Calculated properties

Compound, Space group, Case, Theory, Remark, Result, expt.
alpha-MoTe2, -, -, DFT-LDA, -, calculated bandgap energy 0.55 eV, "band gap = 1.0 eV (indirect, bulk)"
PtNiMo2Ti8, "I4/mmm, no. 139", +1.5% (100) biaxial strain, PET-OMAD-S (machine-learned potential), -, lowest ω_opt(Γ) (< 0 if imaginary) -25.16 cm-1, -
HgNaCsF6, "P3m1, no. 156", -, DFT-LDA, "doubtful: the average over energy may be far from the value at the Fermi level itself, and can even change the other way", "near-Fermi-level density of states (DOS, window half-width ≈ 0.2 eV) 0.890 states/eV per atom", -
Ta2CSb, "P6_3/mmc, no. 194", -, HSE06 hybrid DFT, -, E_f -0.42 eV/atom, -
Cd2SrRb2S4, "C2/m, no. 12", -, GGA-PBEsol, without LO-TO splitting, highest-frequency Γ mode without LO–TO splitting 293 cm-1, -
BiLa2O2, "I4/mmm, no. 139", "+1.6% (001) biaxial strain, out-of-plane dimension fixed", HSE06 hybrid DFT, -, lowest ω_opt(Γ) (< 0 if imaginary) 50.85 cm-1, -
ZnNi2Ga, P4/mmm, -, HSE06 hybrid DFT, doubtful: it relaxed to a cell whose proportions differ from the given one's by over 8%, bulk modulus K 158 GPa, -
half-Heusler ZnLiAs, "F-43m, no. 216", under 3 GPa pressure, B1WC, -, calculated bandgap energy 1.71 eV, ZnLiAs (F-43m) at ambient pressure: band gap = 1.5 eV (direct)
InNi2PdSb, "P3m1, no. 156", -, r2SCAN meta-GGA, -, cell volume per atom 16.4 Å³/atom, -
MoSi2C3, "P6_3mc, no. 186", -, MACE-MPA-0 (machine-learned potential), -, cell volume per atom 11.2 Å³/atom, -
WCu2, P6/mmm, on the lattice of TiCu2, GGA-PBEsol, doubtful, average Fermi velocity 2.752 10⁵ m/s; free-carrier plasma energy averaged over all directions 4.858 eV; free-carrier plasma energy in the c direction 6.041 eV, -
Nb2MoO8, P1, -, SevenNet-l3i5 (machine-learned potential), -, lowest ω_opt(Γ) (< 0 if imaginary) 53.11 cm-1, -
Al2GaSb3, "P3m1, no. 156", -, evGW0@r²SCAN, -, calculated Eg (direct) 1.373 eV, -
AlZnCuSe3, "Cm, no. 8", -, DFT-LDA, -, me* 0.10 m0, -
Ag2S3, "Fdd2, no. 43", -, r2SCAN meta-GGA, -, calculated bandgap energy 0.00 eV, -
PtIrMg4Si2, "P-6m2, no. 187", -, vdW-DF-cx, doubtful: it includes the strain energy of another functional's geometry, E_f -0.58 eV/atom, -